Computed values

Task: estimate the HSE06 result for ordered NiAl0.75In1.25 (P-43m).
Answer: compression modulus 100 GPa